Q: What does PBEsol give for AgHg2InS4 (I-42m)?
A: The lowest Γ-point phonon frequency excluding acoustic modes (imaginary reported as negative) is 29.85 cm^-1, the mean κ_lat (T = 300 K) is 1.006 W/m·K, the κL,c(300 K) is 0.943 W/m·K and the directionally averaged lattice thermal conductivity at room temperature without isotope scattering is 1.009 W/m·K.

Q: What does r²SCAN give for Ca2SrAs2 (P-3m1) ((0001) biaxial strain, ε = +1.2%)?
A: The calculated smallest direct gap is 2.187 eV.

Q: What does rMS-RPBEl give for CdBe5Te6 (P31m)?
A: The directionally averaged hole effective mass (harmonic mean) is 0.347 m0.

Task: estimate the LDA result for AgNi3Co2 (P4/mmm) (remark: doubtful: it includes the strain energy of another functional's geometry).
Answer: formation energy per atom 0.1 eV per atom

Q: What does LDA give for ZrSn2F8 (C2/m)?
A: The directionally averaged hole effective mass (harmonic mean) is 0.926 m0.

Task: estimate the PBEsol result for In2Cu2SSe3 (C2).
Answer: volume 23 Å³/atom

Task: estimate the PET-MAD-S 1.6 (machine-learned potential) result for MgHgBe2Te4 (P3m1) (on the lattice of CdHgBe2Te4) (remark: without LO-TO splitting).
Answer: maximum zone-center phonon frequency (no LO-TO splitting) 471 cm^-1

Task: estimate the mBEEF result for InPtCa2N (P4/mmm).
Answer: volume 21 Å³/atom

Q: What does r²SCAN give for IrAuCu2 (R3m)?
A: The lowest Γ-point phonon frequency excluding acoustic modes (imaginary reported as negative) is 49.89 cm^-1.

Q: What does PET-MAD-S 1.6 (machine-learned potential) give for Al2RuW (Cmcm)?
A: The volume is 14 Å³/atom.

Q: What does LDA give for Nb2CrCN2 (Immm)?
A: The density of states within about 0.4 eV of the Fermi energy is 0.491 states/eV per atom and the largest single-site spin moment (m_max) is 2.094 μ_B.

Task: estimate the optB86b-vdW result for PdV (P4/mmm).
Answer: calculated band gap Eg 0.0 eV

Q: What does r²SCAN give for TaHf3O (Pm-3m) (uniaxially strained by +1.5% along [110])?
A: The volume is 18 Å³/atom.

Task: estimate the LDA result for Ga2Rb2Br5Cl (P1) (remark: doubtful).
Answer: directionally averaged hole effective mass (harmonic mean) 1.878 m0

Task: estimate the LDA result for 15R-zinc sulfide (uniaxially strained by -1.5% along [1-100]).
Answer: elastic strain energy 1.270 meV per atom and uniaxial normal stress (compression negative) -1.416 GPa

Task: estimate the r²SCAN result for IrV (P21/m).
Answer: formation energy per atom -0.5 eV per atom